NaBaSbS3 (#14) was studied in r²SCAN, where its formation energy from the elements equals -1.37 eV per atom.

Pb2La4I2Cl (P-3m1) was studied in rev-vdW-DF2, where its formation energy from the elements equals -1.18 eV per atom.

TiVTc2 (#225) was studied in r²SCAN, where its formation energy from the elements equals -0.50 eV per atom.

NaErMo2O8 (I-4) was studied in r2SCANh, where its formation energy from the elements equals -2.62 eV per atom.

Within r2SCANh, CaTa2N4 (Ama2) is found to have a formation energy from the elements of -1.40 eV per atom.

Zr2PbN (#194) was studied in r²SCAN, where its formation energy from the elements equals -1.11 eV per atom.

PbSe2 (#186) was studied in HSE06+D3, where its formation energy from the elements equals -0.07 eV per atom.

Within r2SCANh, BaTi6O13 (#12) is found to have a formation energy from the elements of -3.35 eV per atom.